DFT results

hexagonal ScRuP (P-62m) / r2SCAN+rVV10 / spin polarisation of the current, negative for the minority spin 0.0 % / root-mean-square Fermi velocity 5.75 10⁵ m/s / lowest plasma frequency of any direction 1.54 eV / resistivity times mean free path 17.0 10⁻¹⁶ Ω m² / resistivity times mean free path, along the best axis 6.4 10⁻¹⁶ Ω m² / resistivity times mean free path, along the worst axis 94.3 10⁻¹⁶ Ω m²
orthorhombic ZrVP (Pnma) / r2SCAN meta-GGA / spin polarisation of the current, negative for the minority spin 0.0 % / lowest plasma frequency of any direction 2.49 eV / highest plasma frequency of any direction 2.84 eV / resistivity times mean free path 22.5 10⁻¹⁶ Ω m² / resistivity times mean free path, along the best axis 20.0 10⁻¹⁶ Ω m² / resistivity times mean free path, along the worst axis 26.5 10⁻¹⁶ Ω m²
cubic KWO3 (Pm-3m) / r2SCAN meta-GGA / spin polarisation of the current, negative for the minority spin 0.0 % / lowest plasma frequency of any direction 5.34 eV / highest plasma frequency of any direction 5.34 eV / resistivity times mean free path 14.1 10⁻¹⁶ Ω m² / resistivity times mean free path, along the best axis 14.1 10⁻¹⁶ Ω m² / resistivity times mean free path, along the worst axis 14.1 10⁻¹⁶ Ω m²
orthorhombic ScCoSi2 (Cmcm) / r2SCAN+rVV10 / spin polarisation of the current, negative for the minority spin 0.0 % / root-mean-square Fermi velocity 5.33 10⁵ m/s / lowest plasma frequency of any direction 2.83 eV / resistivity times mean free path 12.2 10⁻¹⁶ Ω m² / resistivity times mean free path, along the best axis 8.3 10⁻¹⁶ Ω m² / resistivity times mean free path, along the worst axis 31.8 10⁻¹⁶ Ω m²
orthorhombic Ba2NiSi (Pmmn) / r2SCAN meta-GGA / spin polarisation of the current, negative for the minority spin 0.0 % / lowest plasma frequency of any direction 1.66 eV / highest plasma frequency of any direction 4.65 eV / resistivity times mean free path 19.6 10⁻¹⁶ Ω m² / resistivity times mean free path, along the best axis 8.9 10⁻¹⁶ Ω m² / resistivity times mean free path, along the worst axis 56.0 10⁻¹⁶ Ω m²
Ca2Ga2Sb (R-3m) / r2SCAN meta-GGA / spin polarisation of the current, negative for the minority spin 0.0 % / lowest plasma frequency of any direction 2.17 eV / highest plasma frequency of any direction 5.36 eV / resistivity times mean free path 26.1 10⁻¹⁶ Ω m² / resistivity times mean free path, along the best axis 13.2 10⁻¹⁶ Ω m² / resistivity times mean free path, along the worst axis 51.4 10⁻¹⁶ Ω m²
hexagonal Cs2Mo3As3 (P-6m2) / r2SCAN+rVV10 / spin polarisation of the current, negative for the minority spin 0.0 % / Fermi velocity 2.64 10⁵ m/s / lowest plasma frequency of any direction 0.61 eV / resistivity times mean free path 65.2 10⁻¹⁶ Ω m² / resistivity times mean free path, along the best axis 27.6 10⁻¹⁶ Ω m² / resistivity times mean free path, along the worst axis 205.5 10⁻¹⁶ Ω m²
cubic Fe3GaH (Pm-3m) / DFT (PBE) / spin polarisation of the current, negative for the minority spin -51 % / excess of the majority spin's squared plasma frequency over the minority's -6.3 eV²